Computed values

Task: estimate the LAK ΔSCF on r2SCAN geometries result for an In atom (neighbours O at 2.17, 2.17, 2.17, 2.26, 2.28 and 2.32 Å; nearest metal Zn at 3.19 Å) in amorphous phase of InGaZnO4 (270 K/ps quench) (defect-free, melt-quenched sample 8) (remark: not checked against measurements; a learned potential made the glass).
Answer: In 3d core-level binding energy shift relative to the In average in the defect-free film -0.02 eV